Q: What does HISS give for N-niobium pentoxide?
A: The conduction-band effective mass is 0.67 m_e.
In experiments on Nb2O5 (α), the electron mass is 4 m_e (oxygen-deficient, n-type, Seebeck effect).